Compound; Space group; Case; Functional; Remark; Result
zinc-blende AlAs; F-43m; interstitial Ga, in the lowest form on its migration path; DFT-r2SCAN; not checked against measurements; elastic dipole P at charge +1, Fermi level at the valence band maximum, with Pij = P δij (positive for expansion of the host) 7.3 eV
zinc-blende ZnS; F-43m; interstitial Li, in the lowest form on its migration path; DFT-HSE06; not checked against measurements; elastic dipole P at charge +1, Fermi level at the valence band maximum, with Pij = P δij (positive for expansion of the host) 5.0 eV
GaAs; -; Ta atom occupying a Ga lattice site, energetically preferred configuration in each charge state; DFT-r2SCAN; -; elastic dipole P at charge +2, Fermi level at the valence band maximum, with Pij = P δij (positive for expansion of the host) 5.6 eV
GaP; -; interstitial Ar, at the global minimum of its migration energy profile; DFT-PBEsol; not checked against measurements; elastic dipole P at charge 0, with Pij = P δij (positive for expansion of the host) 14.1 eV